DFT results

formula & symmetry & case & functional & remark & result \\
\hline
SrMgCr$_{4}$O$_{8}$ & No. 44 & - & PBE+U & - & maximum local spin moment 2.970 μB \\
Sr2HfNbO6 & P4/mmm & - & DFT-PBE & - & density of states N(E) averaged over approximately E$_{F}$ ± 0.2 eV 0.231 states/eV per atom \\
CoPd$_{2}$Ni$_{3}$ & No. 5 & -1% axial strain in the [001] direction & DFT-PBEsol & - & maximum first-shell Ni–neighbour separation r$_{max}$ 2.808 Å; mean transverse strain ε$_{trans}$ 0.381 % \\
platinum ditelluride & - & two-dimensional (2D) nanosheet, +1% in-plane biaxial strain & HSE06@PBE & - & electron affinity (EA) 3.9 eV \\
Mo$_{2}$SSe$_{3}$ & - & two-dimensional (2D) nanosheet, uniaxially strained by +1% along a shortest lattice vector & SevenNet-0 (machine-learned potential) & - & lowest zone-center optical phonon frequency (negative if imaginary) 76.42 cm⁻¹ \\
CeRuPO & No. 129 & at 5 gigapascals & DFT (LDA) & - & atomic volume 15 Å3/atom \\
PtCu$_{4}$Al$_{2}$ & No. 160 & -0.8% axial strain in the [0001] direction & DFT-PBE & - & atomic volume 14 Å3/atom \\
rock salt scandium monoantimonide & No. 225 & - & r²SCAN+SOC & - & electronic density of states at the Fermi level N(E$_{F}$) 0.139 states/eV per atom \\
Ru4SiGe3 & R3 & - & DFT-PBEsol & - & ΔE$_{f}$ -0.4 eV atom⁻¹ \\
BaSrHf2O6 & P4/mmm & +1.6% biaxial strain in the (001) plane, other dimensions held & HSE06@PBE & - & calculated band gap 5.3 eV \\
LaMnPb$_{2}$ & No. 139 & - & DFT-PBE & not the ground state & density of states N(E) averaged over approximately E$_{F}$ ± 0.2 eV 0.796 states/eV per atom; spin polarisation near the Fermi level -19.07 %; maximum local spin moment 3.765 μB \\
MnSbS$_{2}$Br & No. 12 & AFM stacking of FM (001) layers & DFT (r2SCAN) & doubtful: it includes the strain energy of another functional's geometry & energy referenced to the solution from a ferromagnetic initial guess 1.30 meV per Mn atom \\
ZrMoSi$_{2}$ & No. 25 & - & DFT-PBE & doubtful: it includes the strain energy of another functional's geometry & ΔE$_{f}$ -0.4 eV atom⁻¹ \\
SnPtS$_{4}$ & No. 12 & +3% axial strain in the [001] direction & PBE+D3(BJ) & - & unit cell dimension a 12.91 Å; lattice constant b 3.587 Å; lattice parameter c 12.82 Å; ρ$_{calc}$ 5.832 g cm⁻³; average nearest-neighbor distance 2.459 Å; shortest Sn–X distance (X in the first shell) 2.571 Å \\
Ni5Zn2Al3 & P4/mmm & -1% biaxial strain in the (100) plane & DFT (LDA) & - & atomic volume 11 Å3/atom \\
Hf2Ti2C3N & R3m & - & optB88-vdW & - & calculated band gap 0.0 eV \\
CaPbNb$_{2}$O$_{6}$ & No. 38 & - & SevenNet-l3i5 (machine-learned potential) & - & atomic volume 14 Å3/atom \\
MgHfSi2O7 & C2 & -3% uniaxial strain along [010] & MACE-MPA-0 (machine-learned potential) & - & elastic strain energy 5.311 meV per atom; axial stress under uniaxial loading (tensile positive) -4.766 GPa \\
HfVN2 & P-6m2 & on the lattice of HfTiN2 & DFT (r2SCAN) & - & density of states N(E) averaged over approximately E$_{F}$ ± 0.2 eV 0.618 states/eV per atom; average Fermi velocity 2.981 10⁵ m/s \\
ZrZn3 & Pm-3m & - & SevenNet-0 (machine-learned potential) & - & longitudinal wave speed c$_{L}$ in a polycrystal 4.667 km/s; speed of sound (shear waves, polycrystal) 2.299 km/s; θ$_{D}$ from the mean sound velocity 299.8 K \\
FeGeSi & No. 46 & AFM stacking of FM (110) layers & DFT-PBEsol & - & ρ$_{calc}$ 6.788 g cm⁻³; average nearest-neighbor distance 2.413 Å \\
TaWSi4 & Cmmm & - & PET-OMAD-S (machine-learned potential) & - & atomic volume 14 Å3/atom \\
Pb$_{2}$Ge$_{5}$Si$_{5}$ & No. 6 & - & DFT-PBEsol & - & mean Pb-site bond distance (CN = 4) 2.612 Å \\
CdMnPI & No. 8 & ε$_{biax}$ = -2% in the (001) plane & DFT-PBEsol & - & atomic volume 23 Å3/atom \\
GaAl$_{3}$P$_{2}$Sb$_{2}$ & No. 115 & - & SevenNet-l3i5 (machine-learned potential) & - & elastic stiffness constant C$_{44}$ 35.10 GPa; ν$_{H}$ 0.293; Vickers hardness predicted by an empirical model 4.283 GPa; longitudinal wave speed c$_{L}$ in a polycrystal 5.044 km/s; speed of sound (shear waves, polycrystal) 2.729 km/s; θ$_{D}$ from the mean sound velocity 310.7 K \\
BaPbSn$_{2}$O$_{6}$ & No. 38 & +1.6% equibiaxial strain in (001), other strain components zero & rev-vdW-DF2 & - & elastic strain energy 6.674 meV per atom; average in-plane stress (tensile positive) 4.891 GPa \\
lithium metathioborate & No. 160 & - & PW91 & - & electron effective mass m* 0.49 m_0 \\
NaBaLaTeO6 & F-43m & - & DFT (r2SCAN) & - & ρ$_{calc}$ 6.352 g cm⁻³; average nearest-neighbor distance 2.134 Å; unit cell dimension a 8.177 Å; mean Na-site bond distance (CN = 6) 2.178 Å \\
LaNi$_{2}$Zn & No. 194 & - & DFT-PBEsol & - & density of states N(E) averaged over approximately E$_{F}$ ± 0.4 eV 0.625 states/eV per atom \\
Sb$_{2}$AlP$_{2}$As & No. 156 & - & DFT-PBE & doubtful & average high-frequency dielectric constant 11.40; n$_{avg}$ (long-wavelength limit, mean over directions) 3.376 \\
BAs & P63/mmc & - & rev-vdW-DF2 & - & ΔE$_{f}$ 0.4 eV atom⁻¹ \\
indium(II) sulfide & No. 140 & - & DFT-PBEsol & - & lowest zone-center optical phonon frequency (negative if imaginary) -43.93 cm⁻¹ \\